Computed values

compound  space group  system  functional  remark  result
amorphous InGaZnO4 quenched at 3 K/ps  -  O atom (bonded to 2 In and 1 Zn; to 3 In and 1 Ga without the defect; 3.50 Å from the defect) at an O vacancy holding one H (charge -1; as H on metal; the missing O was bonded to 1 In, 1 Ga and 1 Zn; nearest metals Ga at 1.6 Å, In at 1.9 Å, Zn at 1.9 Å, Ga at 3.2 Å and In at 3.5 Å)  r²SCAN  not checked against measurements; a learned potential made the glass; metals trap two of the electrons, and in HSE06 such forms are almost never as stable as charge +1; includes a lasting rearrangement of the glass; without the cell's charged background, about 0.2 eV higher per unit of positive charge; with the core hole its sign may differ  initial-state O 1s binding-energy shift (relative to its element's mean in the defect-free film) -0.33 eV; initial-state O 1s binding-energy shift (relative to the same atom without the defect) -0.39 eV
reaction Ir(EtCp)(chd)* → Ir(chd)* + (EtCp)* on Ir(111) precovered with 3.7 NH per nm²  -  1.61 nm² cell, chd: 1,3-cyclohexadiene  harmonic transition-state theory on optB88-vdW//rev-vdW-DF2  the same calculation in rev-vdW-DF2 missed its lab check on clean surfaces' barriers; the layer has a lower arrangement that the search missed; the search may have missed a lower arrangement of the layer; DFT didn't follow the whole path; the saddle is mainly another motion than the bond's breaking; may be too fast, as any rise to the separated fragments isn't counted  log10 of the forward rate constant in s⁻¹ (200 °C) 0.3; log10 of the forward rate constant in s⁻¹ (300 °C) 2.3; log10 of the forward rate constant in s⁻¹ (400 °C) 3.7
baddeleyite-type HfO2  -  complex formed by a hydrogen interstitial and a tungsten substitutional on hafnium, net magnetization 1 μB (q = -2), 0 μB (q = -3)  HISS  such values missed their lab check  relaxation energy (charge -2, from the geometry of charge -3) 0.98 eV; Huang Rhys factor (charge -2, from the geometry of charge -3) 28; effective phonon energy (charge -2, along the -2/-3 configuration coordinate) 29 meV; relaxation energy (charge -3, from the geometry of charge -2) 0.95 eV; Huang Rhys factor (charge -3, from the geometry of charge -2) 25; effective phonon energy (charge -3, along the -2/-3 configuration coordinate) 31 meV
Mo3Al  #223  vacancy-assisted copper migration, at a Mo lattice site with a paired Mo vacancy, rich limits bounded by the pure elements or by spontaneously forming vacancies, no competing compounds included  r²SCAN  this method missed its lab check; an upper bound; diffusion in real samples may be far faster  activation energy of diffusion with equilibrium vacancies (Mo-rich) 5.80 eV; activation energy of diffusion with equilibrium vacancies (Al-rich) 5.46 eV
homogeneous gas reaction in which RhCl3 oxidatively adds Cl2 to afford RhCl5  -  -  ωB97X-D3(BJ)  the path may end in a higher isomer of the product  Cl-Cl distance (broken bond, in the product) 4.46 Å; Cl-Cl Mayer bond order (broken bond, in the product) 0.10; Rh-Cl distance (shorter new bond in the product) 2.18 Å; Rh-Cl Mayer bond order (shorter new bond in the product) 1.05; Rh-Cl distance (longer new bond in the product) 2.34 Å; Rh-Cl Mayer bond order (longer new bond in the product) 0.63
HfB2  P6/mmm  Rh migration by the vacancy mechanism, on Hf's site, paired with a vacancy of Hf  PBEsol on r²SCAN geometries  not checked against measurements; may not be converged with the cell's size  solute-vacancy binding energy (positive if they attract) 0.48 eV
aqueous [Fe(C8H4O4)(H2O)4]⁺ ion  -  octahedral, sextet, ligand bound by 2 carboxyl O; ligand, in any protonation state: phthalate  ωB97M-V/SMD//B3LYP-D4 with no outer waters  -  HOMO energy -9.583 eV; LUMO energy (may be a diffuse state) -1.771 eV; continuum solvation energy -470.8 kJ/mol; dipole moment (about the center of mass) 25.49 D
Sc at the Σ9 symmetric tilt GB in bcc Mo with boundary plane (114) and tilt axis [1-10]  -  on Mo sites, solute coverage 4.75 atoms/nm²  r²SCAN  -  shortest Sc-Mo distance 2.72 Å; Bader charge of the Sc solute 1.52 e; expansion normal to the boundary, relative to the clean one 0.15 Å
Ga on Al's site near the interface of Al2O3 on Al0.25Ga0.75N(0001)  -  1.7 Å into the amorphous Al2O3 from interface 1, the Ga face, (0001), of Al0.25Ga0.75N against Al2O3, at a site bonded to 5 O  HSE  one site in one model; shallow levels aren't counted  stable charge across the gap of Al0.25Ga0.75N 0.00 e
MoCl5 adsorbed on Si-terminated tetragonal MoSi2(112) precovered with 4.8 Cl per nm²  -  1.24 nm² cell  r²SCAN+rVV10//rev-vdW-DF2  the same calculation in rev-vdW-DF2 missed its lab check on clean surfaces; the surface itself rearranges; the layer rearranges into a higher form than its reference, and a lower one may exist; it may split as it lands  adsorption energy (negative if bound) -1.60 eV
wurtzite AlN  #186  complex formed by a lithium substitutional on aluminum and a gallium substitutional on aluminum, charge +1, spin 3/2, about Cs symmetry, nucleus: N with 3 Al at 1.89 to 1.92 Å and 1 Li at 2.09 Å, with the most spin, mean of 2 alike  PBEsol on HSE06 geometries  -  isotropic ¹⁴N hyperfine coupling a 3.97 MHz; axial ¹⁴N hyperfine coupling b (A∥ = a + 2b) 8.01 MHz; quadrupole coupling eQVzz/h of ¹⁴N 3.66 MHz; net spin on the atom (in its Voronoi cell) 0.552 electrons
Si(001)-(2×1) with its outermost layer of Ge, otherwise bare  -  band of the Si-H stretch of SiH bonded to two Ge and Si (one mode per cell) at the reacting site after the step SiH2* → SiH* + H* (bridging neighbouring atoms of two dimers in one row (Ge and Ge)), A_cell = 2.4 nm²  r²SCAN+rVV10  the product may have lower forms  harmonic wavenumber 2067 cm-1; anharmonic wavenumber (Morse estimate) 1979 cm-1; harmonic wavenumber with D in place of H 1487 cm-1
amorphous LaAlO3  -  one Kr atom  rev-vdW-DF2 on r²SCAN+rVV10 geometries  not checked against measurements; a learned potential made the glass; in some cells the energy may include a settling of the glass, or counted from a lower form of the glass  solution energy at the lowest site (from the free gas, negative if bound, median over 5 cells) 1.18 eV
monolayer MgCl2 on monolayer HfS2 (parallel, AbC AbC → AbC BcA sliding)  -  sites labeled bottom to top, uppercase for anions and lowercase for cations, strained to the same lattice parameter  optB86b-vdW  not checked against measurements; this method probably binds layers somewhat too strongly  interlayer binding energy (in AbC AbC stacking) 18.11 meV/Å²; sliding barrier (out of AbC AbC stacking) 15.31 meV per unit cell; sliding barrier per area (out of AbC AbC stacking) 1.351 meV/Å²; sliding barrier (out of AbC BcA stacking) 6.68 meV per unit cell
gaseous GaCl3(SMe2)  -  name: trichloro(dimethyl sulfide)gallium  G0W0@ωB97X-D3(BJ)//ωB97X-D3(BJ)  not checked against measurements  binding energy of occupied level 2 (counted from the highest, with levels of like energy grouped) 11.1 eV; binding energy of occupied level 3 (counted from the highest, with levels of like energy grouped) 11.4 eV; binding energy of occupied level 4 (counted from the highest, with levels of like energy grouped) 11.6 eV; binding energy of occupied level 5 (counted from the highest, with levels of like energy grouped) 12.0 eV; binding energy of occupied level 6 (counted from the highest, with levels of like energy grouped) 12.8 eV; binding energy of occupied level 7 (counted from the highest, with levels of like energy grouped) 13.4 eV
intermediate in the gas-phase formation of Rh(CH3)(CO)2 and Ga(CH3)2Cl from RhCl(CO)2 and Ga(CH3)3 via ligand exchange  -  spin multiplicity 1, containing both the breaking and the forming bonds  PW6B95-D3(BJ)//ωB97X-D3(BJ)  not checked against measurements  enthalpy at 298 K relative to the separated reactants -134.5 kJ/mol